First-principles data

Ba4PdBi2Sb2 (C2/m) / r2SCAN+rVV10 / energy above hull 100 meV/atom / cohesive energy 3.68 eV/atom / density 6.51 g/cm³ / formation energy with spin-orbit coupling -1.012 eV/atom
Mg2ZrCu (I4/mmm) / r2SCAN meta-GGA / bulk modulus 72 GPa
CaMnF4 (C2/c) / r2SCAN+U / elastic constant (C44) 26.8 GPa / elastic constant (C55) 45.2 GPa / elastic constant (C66) 30.7 GPa / elastic constant (C15) -1.4 GPa / elastic constant (C25) -3.9 GPa / elastic constant (C35) -4.5 GPa
Mo3Cr (Fm-3m) / r2SCAN meta-GGA / site moments (Cr) 1.22 μB
KLiS2O7 (P-1) / r2SCAN meta-GGA / distance to the next valence band 0.03 eV
PrRhZn (Pnma) / r2SCAN meta-GGA / nearest neighbours (Rh–Zn) 2.62 Å / nearest neighbours (Pr–Rh) 2.87 Å
FeScO3 (P6_3/mmc) / r2SCAN+U / hole mass (in the ab plane) 4.0 m_e / hole mass (along c) 1.8 m_e
K2W3O9(TeO3) (P2_1/c) / r2SCAN meta-GGA / energy above hull 0.0 meV/atom / cohesive energy 5.61 eV/atom / density 5.79 g/cm³ / formation energy with spin-orbit coupling -2.151 eV/atom
KSrFeCmO6 (F-43m) / r2SCAN+U / reflectance (450 nm) 24 % / reflectance (550 nm) 33 % / reflectance (633 nm) 42 % / reflectance (650 nm) 46 %
Ag2Se (P4/nmm) / r2SCAN+rVV10 / distance to the next valence band 0.00 eV
Zn2NBr (Pnma) / r2SCAN shifted to the HSE06 gap / refractive index at 589 nm (along a) 2.17 / refractive index at 589 nm (along b) 2.21 / refractive index at 589 nm (along c) 2.22
KLiGeO3 (Cmcm) / r2SCAN meta-GGA / mean electron mass 0.50 electron masses
Sr3Ta6Si4O26 (P-62m) / r2SCAN shifted to the HSE06 gap / onset of direct absorption at 1 per μm 5.13 eV / calculated onset above band gap 0.38 eV / onset of direct absorption at 10 per μm 5.48 eV / direct absorption at 589 nm 0.00 per μm / efficiency of an ideal solar cell 0.5 μm thick by direct absorption 0.0 %
Sc6AsS3 (P2_1/m) / r2SCAN meta-GGA (remark: metallic, and in good metals electrons carry most of the heat) / electronic thermal conductivity by Wiedemann Franz at 300 K 5.0 W/(m K) / bulk over shear modulus 1.77 / longitudinal sound speed 6.42 km/s / transverse sound speed 3.64 km/s / mean sound speed 4.05 km/s / Debye temperature 447 K / minimum lattice thermal conductivity 1.0 W/(m K)
La3IrAs (Cmcm) / r2SCAN+rVV10 / magnetisation 0.026 T / spin polarisation at Fermi level 9 %
NaTl(SeO4)2 (C2/m) / r2SCAN meta-GGA / r2SCAN gap without the coupling 2.18 eV